First-principles data

1. bare hexagonal La2O3(0001), band of the Si-O stretch of O bonded to three La and Si (mixed with the rock of CH3 bonded to Si; skeletal bend at La bonded to six O; the lower in wavenumber of 2 such; one mode per cell) at the reacting site after the step SiMe3(NMe2) → SiMe3* + NMe2*, 1.2 nm² cell: rev-vdW-DF2 (remark: such values missed their lab check in r2SCAN+rVV10; the product may have lower forms) ω_harm 777 1/cm
2. β-Si3N4(0001) with surface densities of 6.0 nm⁻² for NH2 and 6.0 nm⁻² for NH, band of the C-C stretch of CH3 bonded to C (mixed with the N-C stretch of CH2 bonded to C and N; Si-N stretch of NH bonded to Hf and Si; the lower in wavenumber of 2 such; 2 modes per cell) at the reacting site after the step N-H* + Hf(NEtMe)4 → N-Hf(NEtMe)3* + HNEtMe, 1.5 nm² cell: r2SCAN+rVV10 (remark: such values missed their lab check in r2SCAN+rVV10; the product may have lower forms) harmonic vibrational frequency (intensity-weighted average) 882 1/cm, harmonic wavenumber with deuterium substituted for hydrogen 729 1/cm
3. α-cristobalite SiO2(101) with 4.9 single silanols per nm², band of the bend of OH bonded to Si and Y (one mode per cell) at the reacting site before the step Y-O-H* + HfCl4 → Y-O-HfCl3* + HCl (earlier: YCp3 binds at O-H and loses Cp as CpH, then H2O replaces the grafted group's Cp with OH, releasing CpH (twice)), 1.6 nm² cell: r2SCAN+rVV10 (remark: such values missed their lab check in r2SCAN+rVV10; one OH had gained or lost an atom beforehand, which the equation doesn't show; noisy force constants) ω_harm 919 1/cm
4. bare rhodium (111) substrate, band of the symmetric Rh-Al stretch of Al bonded to two C and three Rh (mixed with the motion of the slab's own bonds; one mode per cell) at the reacting site before the step Cl* + AlMe2* → AlMe2Cl (earlier: AlMe2Cl monomer dissociates at its bond to Cl), 1.0 nm² cell: r2SCAN+rVV10 (remark: such values missed their lab check in r2SCAN+rVV10) ω_harm 304 1/cm, harmonic wavenumber with deuterium substituted for hydrogen 290 1/cm